First-principles data

crystal	space group	case	method	remark	result	measured
Hf2O9Pb3Ti	#156	vanadium incorporated on the Hf sublattice (site 1 of 2), 1 in 4	GGA-PBEsol	-	net spin moment of the cell 1 μB; largest spin moment on one atom 0.886 μB	-
SeSnTe	#62	-	GGA-PBEsol	-	density of states within about 0.4 eV of the Fermi level 0.294 states/eV per atom	-
YScGe2	Pmc21	neutral Ge vacancy (next to 2 Ge, 3 Sc and 4 Y), 32-atom cell	GGA-PBEsol	-	density of states within about 0.4 eV of the Fermi level 0.598 states/eV per atom	-
Ba2PtZn2	#12	Au_Pt, 1 in 6	r²SCAN	-	substitution energy 0.51 eV	-
C4Ti3W	#139	(100) slab, 4.3 Å film	HSE	-	computed band gap 0.00 eV	-
K3CoN6O12	Fm-3	neutral N vacancy, 44-atom cell	GGA-PBEsol	-	net spin moment of the cell 1 μB; largest spin moment on one atom 0.329 μB	-
GeSi	#58	(001) slab, 7.9 Å film, hydrogen-capped	rMS-RPBEl	-	computed band gap 1.49 eV	Si0.5Ge0.5 (alloy, amorphous): optical gap = 1.43 eV (film, hydrogenated a-Si,Ge:H, about 50 at.% Ge, magnetron sputtered, Tauc plot)
CdGaPt2	#69	-	rev-vdW-DF2	-	computed band gap 0.00 eV	-
AgAl4Ba2Mg	#12	-	r²SCAN+SOC	doubtful: it includes the strain energy of another functional's geometry	energy of mixing from BaAgAl2 and BaMgAl2 in the R-3m structure 1.458 meV/atom	-
C3Hf2N4Zr5	#8	-	N12	-	density of states within about 0.4 eV of the Fermi level 0.237 states/eV per atom	-
InLaNi2	#194	Ba_La, 1 in 8	r²SCAN	-	lattice constant a 4.448 Å; lattice constant c 9.586 Å; mean distance from the doped site to its 2 nearest neighbours 3.002 Å; change in volume per atom 2.166 %	-
Nb2TaW3	#123	(110) slab, 4.5 Å film	r²SCAN	-	density of states within about 0.2 eV of the Fermi level 1.202 states/eV per atom	-